Calculated properties

Crystal, Space group, Case, Theory, Result
Ga2AlN2P, P63mc, "Sb substituting for P, 1 in 6", PBEsol, density of states N(E) averaged over approximately EF ± 0.4 eV 0.102 states/eV per atom
Mg3Y3Zn2Al, P31m, "neutral Al antisite on the Mg site (AlMg), 27-atom cell", r2SCAN, density of states N(E) averaged over approximately EF ± 0.4 eV 0.551 states/eV per atom
LaZn3Si, I4mm, "neutral Zn-site vacancy (VZn) (4-fold site), 25-atom cell", r2SCAN+SOC, density of states N(E) averaged over approximately EF ± 0.4 eV 0.315 states/eV per atom
4H-BaRuO3, P63/mmc, -, HSE06, density of states N(E) averaged over approximately EF ± 0.4 eV 0.418 states/eV per atom
YRuAl11, P-1, "neutral Al-site vacancy (VAl) (next to 12 Al, 1 Ru and 1 Y), 26-atom cell", HSE06, density of states N(E) averaged over approximately EF ± 0.4 eV 0.327 states/eV per atom
SrCu3O4, Pm-3n, "neutral O-site vacancy (VO), 32-atom cell", HSE06, density of states N(E) averaged over approximately EF ± 0.4 eV 0.267 states/eV per atom
Hf3Nb3SnSi, R-3, -, r2SCAN, "density of states N(E) averaged over approximately EF ± 0.4 eV 0.897 states/eV per atom; energy of mixing ΔE_mix (reference states: Hf3Nb3Si2 and Hf3Nb3Sn2, both in space group R-3) 18.25 meV per atom"
Rb2KPdF6, I4/m, "neutral F-site vacancy (VF) (2-fold site), 30-atom cell", HSE06, density of states N(E) averaged over approximately EF ± 0.4 eV 0.193 states/eV per atom
SrCa3Rh, P-1, "neutral Rh-site vacancy (VRh), 30-atom cell", PBEsol, density of states N(E) averaged over approximately EF ± 0.4 eV 0.775 states/eV per atom
Pd3In, Pm-3m, "In-site Sr (SrIn), 1 in 8", HSE06, density of states N(E) averaged over approximately EF ± 0.4 eV 0.517 states/eV per atom
tetragonal dichromium boride, -, -, PBEsol+U, density of states N(E) averaged over approximately EF ± 0.4 eV 0.742 states/eV per atom
BaSr2Ca3, P4/mmm, -, HSE06, density of states N(E) averaged over approximately EF ± 0.4 eV 1.220 states/eV per atom